Simulation summary

Within r²SCAN, Na2HfWO6 (space group R-3) is found to have an absolute value of the nuclear quadrupole coupling constant of oxygen of 1.08 MHz and a max. NQR freq. (O) of 0.317 MHz.

BiAl2BO6 (space group C2/c) was studied in r²SCAN shifted to the HSE06 gap+SOC, where its long-wavelength index of refraction equals 1.95, its clamped-ion dielectric permittivity ε(∞) equals 3.81, its refractive index at a wavelength of 589 nm equals 2.01, its long-wavelength birefringence equals 0.094, its birefringence value (Δn) at λ = 589 nm equals 0.099 and its Abbe number V_d equals 24.

RbCr5Se8 (space group C2/m) was studied in r²SCAN, where its shear modulus G equals 31.4 GPa, its elastic modulus (E) equals 78.3 GPa, its Poisson's coefficient ν equals 0.25, its density equals 5.25 g/cc, its bulk modulus equals 50.3 GPa and its universal anisotropy equals 0.41.

Within r²SCAN+rVV10, BaAuSe2 (space group P4mm) is found to have a ΔH_f of -1.18 eV atom⁻¹.

C16H19BrFeO3 (space group P21) was studied in r²SCAN+rVV10, where its nearest-neighbour H–C distance equals 1.08 Å, its nearest-neighbour C–O distance equals 1.41 Å, its distance between nearest carbon atoms equals 1.42 Å, its nearest-neighbour C–Br distance equals 1.89 Å and its nearest-neighbour Fe–C distance equals 1.98 Å.

TiVNi (space group P4/nmm) was studied in r²SCAN+SOC, where its V orbital magnetic moment (spin quantization axis along c) equals -0.007 μ_B and its V orbital magnetic moment (spin quantization axis along [110]) equals -0.007 μ_B.

SrZnIO6 (space group P312) was studied in r²SCAN, where its calculated electronic band gap E_g with SOC included equals 0.00 eV.

Ba8Ag2AuN (space group P2/m) was studied in r²SCAN, where its net magnetic moment μ equals 0.05 Bohr magnetons per atom.

Within r²SCAN+rVV10, CaPdBi3 (space group Amm2) is found to have a cell volume per atom of 28.2 A^3/atom.

Within r²SCAN+U+rVV10, AgFeBrCl3 (space group P1) is found to have a mean net atomic charge of Ag from Bader analysis of 0.59 e, a mean net atomic charge of Fe from Bader analysis of 1.55 e, a mean net atomic charge of Br from Bader analysis of -0.46 e and a mean net atomic charge of Cl from Bader analysis of -0.56 e.

Within r²SCAN, SrThV2O8 (space group I-4m2) is found to have an in-plane (ab) electron effective mass of 1.4 m₀ and an electron effective mass along the c axis of 1.3 m₀.

PdAu6 (space group P4/mmm) was studied in r²SCAN, where its cell volume per atom equals 18.4 A^3/atom.

Within r²SCAN, YMnCoSi2 (space group I-4m2) is found to have a free-carrier plasma energy without interband screening of 3.19 eV, an unscreened plasma energy (minimum over polarisation directions) of 2.83 eV, a lowest plasmon energy ħω_pl of 17.01 eV, an absorptance averaged over the solar spectrum in the opaque limit of 48 %, a visible transmittance T_vis at a film thickness of 10 nm of 29 % and a spectral width of the indefinite-permittivity range of 0.00 eV.

Within r²SCAN, Y3Mg2AgAu3 (space group Amm2) is found to have a free-carrier plasma energy without interband screening of 4.04 eV, an unscreened plasma energy (minimum over polarisation directions) of 3.51 eV, a lowest plasmon energy ħω_pl of 11.74 eV, a plasmonic FOM (−Re ε/Im ε) at 633 nm of 0.29, an absorptance averaged over the solar spectrum in the opaque limit of 35 % and a visible transmittance T_vis at a film thickness of 10 nm of 28 %.

Within r²SCAN+U, SrCoRhO6 (space group P1) is found to have a nearest-neighbour Co–O distance of 1.80 Å, a nearest-neighbour Rh–O distance of 1.90 Å and a nearest-neighbour Sr–O distance of 2.50 Å.

Within r²SCAN, Hf2Au2Al (space group Cmmm) is found to have an ε_2 at 3 eV excluding the intraband (Drude) term of 14 and an ε_2 at 5 eV excluding the intraband (Drude) term of 8.5.